Calculated properties

Compound & Symmetry & System & Theory & Remark & Highest zone-center phonon frequency [cm-1] \\
\hline
orthorhombic Pb$_3$S$_2$Se & No. 36 & lattice parameters set to Hg$_3$S$_2$Se values & DFT-r2SCAN & doubtful: differences from other cells or methods may come from unequal k-meshes, smearings or other settings; without LO-TO splitting & 284 \\
Sr3Ag2Mg2P4 & P-3m1 & +1% biaxial strain in the (10-10) plane & PET-OMAD-S (machine-learned potential) & without LO-TO splitting & 318 \\
Sc3C2 & P-3m1 & - & PET-MAD-S 1.6 (machine-learned potential) & doubtful: it relaxed to a cell whose proportions differ from the given one's by over 8%; without LO-TO splitting & 522 \\
L12 NbRu$_3$ & No. 221 & - & optB88-vdW & without LO-TO splitting & 198 \\
cubic Mg$_2$RuH$_6$ & No. 225 & - & r2SCAN+D3(BJ) & without LO-TO splitting & 2067 \\
monoclinic TiHf$_2$S$_2$Se$_4$ & No. 5 & - & rVV10 & without LO-TO splitting & 297 \\
stannite-type CuMn2InSe4 & I-42m & - & MACE-MPA-0+D3(BJ) (machine-learned potential) & without LO-TO splitting & 208 \\
rhombohedral Pb$_3$CdSnS$_5$ & No. 160 & - & DFT-HSE06 & without LO-TO splitting & 247 \\
monoclinic Cd$_5$ZnSeS$_3$Te$_2$ & No. 8 & - & DFT-PBEsol & without LO-TO splitting & 293 \\
rhombohedral SrAlGaB$_2$O$_7$ & No. 146 & -1.5% equibiaxial strain in (0001) & DFT-r2SCAN & without LO-TO splitting & 1303 \\
hexagonal dichromium nitride & No. 194 & - & DFT-HSE06 & without LO-TO splitting & 648 \\
rhombohedral Sc$_3$In$_3$GaN$_7$ & No. 160 & - & DFT-PBEsol & without LO-TO splitting & 634 \\